Simulation summary

crystal  space group  method  remark  magnetic moment per atom [μ_B/atom]
K2CaH2F2  I4/mmm  r²SCAN+rVV10  -  0.00
AlBiCl₆  P2₁/c, no. 14  r²SCAN+rVV10  -  0.00
KSrBi2O6  I-42m  r2SCAN  -  0.00
AgAs₂CdLa  P3m1, no. 156  r2SCAN  -  0.00
BaCuH  P4/nmm, no. 129  r²SCAN+rVV10  -  0.00
half-Heusler PdSbY  F4̄3m, no. 216  r2SCAN  -  0.00
Cl₃Rb  P6₃/mmc, no. 194  r²SCAN+rVV10  -  0.00
Li₃Rh₂  I4/mmm, no. 139  r2SCAN  the magnetic order is undecided  0.30
CsOTl  P3m1, no. 156  r²SCAN+rVV10  -  0.00
tetrapalladium sulfide (Pd₄S)  P4̄2₁c, no. 114  r²SCAN+rVV10  -  0.00
NdPd2As2  I4/mmm  r²SCAN+rVV10  4f moments left out  0.00
Os2Pt  P-3m1  r2SCAN  -  0.00
AlFe₂GeTc₄  R3̄m, no. 166  PBE  -  0.00
AgCr₂Li₃O₈  C2/m, no. 12  r2SCAN  -  0.00
Cu₂GaSr₂  Immm, no. 71  r2SCAN  -  0.00
TiNbB4  Pmmm  r2SCAN  -  0.00
AlB₄Sc  P6/mmm, no. 191  r2SCAN  -  0.00
3R-lithium titanium disulfide  R3̄m, no. 166  r2SCAN  -  0.00
NaAg3Br4  Pm-3m  r²SCAN+rVV10  -  0.00
NaSbSe₂  Pm, no. 6  r2SCAN  -  0.00
Li₃O₃Sb  R3m, no. 160  r2SCAN  -  0.00
Rb2Si3O7  R-3m  r2SCAN  -  0.00
Na2Mg2Br3Cl3  R3  r2SCAN  -  0.00
Br₆Cu₆S₁₀W₅  Cm, no. 8  r²SCAN+rVV10  -  0.00